DFT results

Within PBEsol ΔSCF on r2SCAN+rVV10 geometries, a surface O atom (bonded to Si, and to Hf of the adsorbate; 0.3 Å below the adsorbate-free surface's top heavy atom) beside the adsorbed product of the step O-HfI3* + H2S → O-HfI2(SH)* + HI (earlier: HfI4 binds at O-H and loses I as HI) on α-cristobalite SiO2(101) with 4.9 single silanols per nm² (coverage 0.61 per nm²) (remark: its lab check passed, but had no case like this; the product may have lower forms) is found to have an O 1s core ionization energy (relative to the vacuum level of the surface with no adsorbate, calibrated using one experimental peak) of 537.12 eV and an O 1s relative binding energy (substrate line set to zero) of -0.82 eV.

Se-site Sb (Sb(Se)) in 2H-WSe2 was studied in DD-RSH-CAM (remark: this method missed its lab check), where its upper limit of the stable charge-state range equals 0.00 e and its minimum stable charge q_min equals -1 e.

The initial uptake of MoCl5 after the inhibitor trimethoxy(propyl)silane (100 Pa; a full layer wherever it stays) on TiN(111) having a complete layer of O at the next N positions with H on one O in three, as against amorphous SiO2 with 4.1 OH/nm² (10 Pa precursor partial pressure) was studied in transition-state theory on r2SCAN+rVV10 (no better than guessing on published processes) (remark: this method missed its lab check on sticking probabilities; first steps on ideal surfaces, not a film's selectivity; one patch of a glass that a learned potential made; the slab has a lower form; this approach missed its lab check on selectivity; uptake on SiO2 may be too low; uptake on oxidised TiN is rough), where its log₁₀ of the uptake-rate ratio of oxidized TiN to SiO2 at 250 °C equals 1.0, its log₁₀ of the uptake-rate ratio of oxidized TiN to SiO2 at 400 °C equals 1.8 and its log₁₀ of the uptake-rate ratio of oxidized TiN to SiO2 at 550 °C equals 2.2.

Within optB88-vdW//rev-vdW-DF2, the reaction CC(O)CC(C)O* → CC(O)CCO* + C* on Mo(321) (remark: not checked against measurements) is found to have a reaction energy relative to isolated adsorbed species, without coadsorbate interactions of -0.05 eV.